Computed values

1. Cu3Au-type Ir3V, molybdenum on the vanadium site, substitution level 1/8: DFT-PBEsol D(E) averaged from about 0.4 eV below to about 0.4 eV above EF 0.689 states/eV per atom
2. orthorhombic CoGeMo(001) surface in Pnma, no. 62, 3.5 Å thick: DFT-r2SCAN average distance from each atom to its closest neighbor 2.352 angstrom, slab thickness d between the centres of the outermost atoms 2.582 angstrom, shortest interatomic distance 2.311 angstrom
3. monoclinic O4STe in Cc, no. 9, neutral lithium at an interstitial site, pure-element reservoirs, 24-atom supercell: SevenNet-0 (machine-learned potential) defect formation enthalpy ΔHf -2.17 eV
4. orthorhombic GeSnTe2 in Pmc21, no. 26, 2D sheet, 3L: r2SCAN+rVV10 (remark: doubtful) ionisation energy 3.81 eV
5. monoclinic LuO6ScY2 in P21/c, no. 14: HSE03 theoretical band gap 5.73 eV
6. rhombohedral Al6Ga3Zn2 in R-3m, no. 166, neutral aluminum vacancy (next to 9 Al and 3 Zn), 44-atom supercell: DFT-r2SCAN (remark: doubtful: the cell, or its vacuum, may be too small for this result) mean radial shift ⟨Δr⟩ of the defect's first neighbours (negative if inward) -0.041 angstrom
7. tetragonal AlBaGaSe4 in P4/nbm, no. 125: DFT-r2SCAN E_f -1.40 eV per atom
8. tetragonal MoNb5Sn2 in P-4m2, no. 115: DFT-HSE06 D(E) averaged from about 0.4 eV below to about 0.4 eV above EF 0.773 states/eV per atom